At the DFT-r2SCAN level, Cu4SbP10 in No. 160 shows a bare Drude plasma energy of 2.65 eV, a lowest principal unscreened plasma frequency of 2.00 eV, a lowest bulk plasmon energy of 18.56 eV, a solar absorptivity of the opaque material of 60 %, a T_lum (film thickness 10 nm) of 34 % and a spectral width of the hyperbolic regime of 0.00 eV.

At the DFT-r2SCAN level, Fe4Co2GeSi in No. 115 shows a bare Drude plasma energy of 5.52 eV, a lowest bulk plasmon energy of 21.48 eV, a quasi-static Q_LSPR (−ε_1/ε_2) at 633 nm of 0.10, a solar absorptivity of the opaque material of 41 %, a T_lum (film thickness 10 nm) of 17 % and a spectral width of the hyperbolic regime of 0.00 eV.

According to DFT-r2SCAN, La3Zn2In in No. 65 has a bare Drude plasma energy of 3.35 eV, a lowest principal unscreened plasma frequency of 3.05 eV, a lowest bulk plasmon energy of 11.56 eV, a quasi-static Q_LSPR (−ε_1/ε_2) at 633 nm of 0.21, a solar absorptivity of the opaque material of 39 % and a T_lum (film thickness 10 nm) of 22 %.

At the DFT-r2SCAN level, MgRh2Sb in No. 139 shows a bare Drude plasma energy of 5.42 eV, a lowest principal unscreened plasma frequency of 3.86 eV, a lowest bulk plasmon energy of 16.94 eV, a solar absorptivity of the opaque material of 45 %, a T_lum (film thickness 10 nm) of 32 % and a spectral width of the hyperbolic regime of 0.00 eV.

According to DFT-r2SCAN, Hf4Ru5Sn in No. 123 has a bare Drude plasma energy of 2.82 eV, a lowest principal unscreened plasma frequency of 0.79 eV, a lowest bulk plasmon energy of 15.81 eV, a solar absorptivity of the opaque material of 49 %, a T_lum (film thickness 10 nm) of 23 % and a spectral width of the hyperbolic regime of 0.04 eV.

According to DFT-r2SCAN, YPt3Al9 in No. 155 has a bare Drude plasma energy of 3.35 eV, a lowest principal unscreened plasma frequency of 2.83 eV, a lowest bulk plasmon energy of 16.74 eV, a solar absorptivity of the opaque material of 52 %, a T_lum (film thickness 10 nm) of 23 % and a spectral width of the hyperbolic regime of 0.00 eV.

At the DFT-r2SCAN level, Pt4GaGe in No. 123 shows a bare Drude plasma energy of 5.97 eV, a lowest bulk plasmon energy of 21.12 eV, a quasi-static Q_LSPR (−ε_1/ε_2) at 633 nm of 0.28, a solar absorptivity of the opaque material of 37 %, a T_lum (film thickness 10 nm) of 22 % and a spectral width of the hyperbolic regime of 0.00 eV.

At the DFT-r2SCAN level, Sc6SiTe3Se2 in No. 12 shows a bare Drude plasma energy of 3.08 eV, a lowest principal unscreened plasma frequency of 2.19 eV, a lowest bulk plasmon energy of 17.21 eV, a solar absorptivity of the opaque material of 60 %, a T_lum (film thickness 10 nm) of 48 % and a spectral width of the hyperbolic regime of 0.33 eV.

According to DFT-r2SCAN, ScTa2Ru in Immm has a bare Drude plasma energy of 4.78 eV, a lowest principal unscreened plasma frequency of 3.68 eV, a lowest bulk plasmon energy of 14.93 eV, a solar absorptivity of the opaque material of 42 %, a T_lum (film thickness 10 nm) of 14 % and a spectral width of the hyperbolic regime of 0.00 eV.

At the DFT-r2SCAN level, LaCu2Al in No. 166 shows a bare Drude plasma energy of 4.61 eV, a lowest principal unscreened plasma frequency of 3.59 eV, a lowest bulk plasmon energy of 12.25 eV, a quasi-static Q_LSPR (−ε_1/ε_2) at 633 nm of 0.75, a solar absorptivity of the opaque material of 38 % and a T_lum (film thickness 10 nm) of 38 %.

At the DFT-r2SCAN level, TiVWAl in No. 216 shows a bare Drude plasma energy of 2.24 eV, a lowest bulk plasmon energy of 17.63 eV, a solar absorptivity of the opaque material of 43 %, a T_lum (film thickness 10 nm) of 20 % and an interband ε_2 averaged over 800–2500 nm of 43.

According to DFT-r2SCAN, Ca3Ta3VN8 in No. 166 has a bare Drude plasma energy of 2.45 eV, a lowest bulk plasmon energy of 13.81 eV, a solar absorptivity of the opaque material of 71 %, a T_lum (film thickness 10 nm) of 59 % and an interband ε_2 averaged over 800–2500 nm of 4.4.

According to DFT-r2SCAN, NbPdS2 in No. 194 has a bare Drude plasma energy of 2.97 eV, a lowest principal unscreened plasma frequency of 2.19 eV, a lowest bulk plasmon energy of 20.34 eV, a solar absorptivity of the opaque material of 60 %, a T_lum (film thickness 10 nm) of 48 % and a spectral width of the hyperbolic regime of 0.00 eV.

According to DFT-r2SCAN, BaRh2GeAs in No. 107 has a bare Drude plasma energy of 3.44 eV, a lowest principal unscreened plasma frequency of 2.69 eV, a solar absorptivity of the opaque material of 52 %, a T_lum (film thickness 10 nm) of 33 % and an interband ε_2 averaged over 800–2500 nm of 19.

At the DFT-r2SCAN level, MgPd2P in No. 62 shows a bare Drude plasma energy of 2.55 eV, a lowest principal unscreened plasma frequency of 1.96 eV, a lowest bulk plasmon energy of 17.98 eV, a solar absorptivity of the opaque material of 49 %, a T_lum (film thickness 10 nm) of 29 % and a spectral width of the hyperbolic regime of 0.00 eV.

At the DFT-r2SCAN level, Zr3Cu4Ge2 in No. 189 shows a bare Drude plasma energy of 2.08 eV, a lowest principal unscreened plasma frequency of 2.01 eV, a lowest bulk plasmon energy of 16.61 eV, a solar absorptivity of the opaque material of 48 %, a T_lum (film thickness 10 nm) of 20 % and a spectral width of the hyperbolic regime of 0.00 eV.

At the DFT-r2SCAN level, Hf6NbIr5 in Cmmm shows a bare Drude plasma energy of 4.42 eV, a lowest principal unscreened plasma frequency of 4.07 eV, a lowest bulk plasmon energy of 15.75 eV, a solar absorptivity of the opaque material of 41 %, a T_lum (film thickness 10 nm) of 21 % and a spectral width of the hyperbolic regime of 0.00 eV.

According to DFT-r2SCAN, LaCu13 in Fm-3c has a bare Drude plasma energy of 5.01 eV, a lowest bulk plasmon energy of 7.25 eV, a quasi-static Q_LSPR (−ε_1/ε_2) at 633 nm of 0.88, a solar absorptivity of the opaque material of 27 %, a T_lum (film thickness 10 nm) of 32 % and an interband ε_2 averaged over 800–2500 nm of 43.

At the DFT-r2SCAN level, Mg5NiPt4 in No. 123 shows a bare Drude plasma energy of 6.54 eV, a lowest principal unscreened plasma frequency of 6.30 eV, a lowest bulk plasmon energy of 15.16 eV, a quasi-static Q_LSPR (−ε_1/ε_2) at 633 nm of 0.64, a solar absorptivity of the opaque material of 31 % and a T_lum (film thickness 10 nm) of 27 %.

According to DFT-r2SCAN, Sr2HfPd3Sb4 in No. 115 has a bare Drude plasma energy of 3.43 eV, a lowest principal unscreened plasma frequency of 0.90 eV, a lowest bulk plasmon energy of 13.48 eV, a solar absorptivity of the opaque material of 53 %, a T_lum (film thickness 10 nm) of 38 % and a spectral width of the hyperbolic regime of 0.79 eV.

At the DFT-r2SCAN level, LaOsGe3 in No. 107 shows a bare Drude plasma energy of 3.74 eV, a lowest principal unscreened plasma frequency of 3.23 eV, a lowest bulk plasmon energy of 15.87 eV, a solar absorptivity of the opaque material of 47 %, a T_lum (film thickness 10 nm) of 20 % and a spectral width of the hyperbolic regime of 0.00 eV.

At the DFT-r2SCAN level, Sr3CuAg in No. 12 shows a bare Drude plasma energy of 2.69 eV, a lowest principal unscreened plasma frequency of 2.21 eV, a lowest bulk plasmon energy of 8.10 eV, a quasi-static Q_LSPR (−ε_1/ε_2) at 633 nm of 0.98, a solar absorptivity of the opaque material of 33 % and a T_lum (film thickness 10 nm) of 52 %.

At the DFT-r2SCAN level, ScPt2Sn in No. 63 shows a bare Drude plasma energy of 3.97 eV, a lowest principal unscreened plasma frequency of 3.01 eV, a lowest bulk plasmon energy of 11.79 eV, a solar absorptivity of the opaque material of 45 %, a T_lum (film thickness 10 nm) of 27 % and a spectral width of the hyperbolic regime of 0.00 eV.

At the DFT-r2SCAN level, Mg3In4Bi in No. 12 shows a bare Drude plasma energy of 7.20 eV, a lowest principal unscreened plasma frequency of 5.62 eV, a lowest bulk plasmon energy of 11.56 eV, a quasi-static Q_LSPR (−ε_1/ε_2) at 633 nm of 1.6, a solar absorptivity of the opaque material of 16 % and a T_lum (film thickness 10 nm) of 15 %.